First-principles data

(0001)-oriented α-Al$_{2}$O$_{3}$ with a hydroxylated surface (15.3 bridging OH sites/nm²), ordered monolayer of the aminosilane C16H21NSi (O-H* + R-SiMe2(NMe2) → O-SiMe2R* + HNMe2, R = biphenyl-4-yl) by r²SCAN+rVV10 on rev-vdW-DF2 geometries (remark: not checked against measurements; a small difference, which magnifies errors) => reaction energy ΔE$_{r}$ per molecule inserted into the monolayer (from 2.04 to 2.56 molecules/nm², negative if downhill) 0.1 eV
clean ruthenium (0001) surface, inhibitor layer of butanoic acid (bound by nPrCOOH → C4H7O2* + ½ H2), cell footprint 1.57 nm² by r²SCAN+rVV10 (remark: this method missed its lab check on layers' densities and losses) => reaction energy per additional molecule on increasing the coverage from 0 to 0.6 nm⁻² -1.70 eV, reaction energy per additional molecule on increasing the coverage from 0.6 to 1.3 nm⁻² -1.83 eV, reaction energy per additional molecule on increasing the coverage from 1.3 to 1.9 nm⁻² -1.76 eV, reaction energy per additional molecule on increasing the coverage from 1.9 to 2.5 nm⁻² -1.92 eV, reaction energy per additional molecule on increasing the coverage from 2.5 to 3.8 nm⁻² -1.74 eV, reaction energy per additional molecule on increasing the coverage from 3.8 to 4.4 nm⁻² -1.90 eV